Formula & Space group & Case & Functional & Result \\
\hline
IrCo6Ni5 & Immm & (001) surface, 10.4 Å film & r²SCAN & density of states within about 0.2 eV of the Fermi level 0.903 states/eV per atom; spin polarisation near the Fermi level -64.86 %; largest spin moment on one atom 2.143 μB \\
Ti6Bi2P & - & (10-10) film, about 12 Å thick (on the ordered crystal's own axes), with Ta for the outermost Ti & TASK & density of states within about 0.2 eV of the Fermi level 0.615 states/eV per atom \\